tungsten manganese boride WMn<sub>2</sub>B<sub>2</sub> (P4<sub>2</sub>/mnm), double counting: fixed, kelvin: 600 by PBEsol+DMFT at 600 K with a fixed double counting → magnetic-ion character at the poorer band edge in DMFT, set to 0 if gapless or if a wide band determines the gap 0.0 %
calcium lanthanum nickel oxide CaLa<sub>3</sub>Ni<sub>4</sub>O<sub>12</sub> (Im-3), double counting: following, kelvin: 600 by PBEsol+DMFT at 600 K → magnetic-ion character at the poorer band edge in DMFT, set to 0 if gapless or if a wide band determines the gap 0.0 %
calcium manganese oxide CaMnO<sub>2</sub> (Fd-3m), double counting: following, kelvin: 600 by PBEsol+DMFT at 600 K → magnetic-ion character at the poorer band edge in DMFT, set to 0 if gapless or if a wide band determines the gap 0.0 %, mean persistent Mn moment (DMFT) 4.9 μ_B
rubidium copper fluoride RbCuF<sub>4</sub> (I4/mcm), double counting: following, kelvin: 600 by PBEsol+DMFT at 600 K → magnetic-ion character at the poorer band edge in DMFT, set to 0 if gapless or if a wide band determines the gap 37 %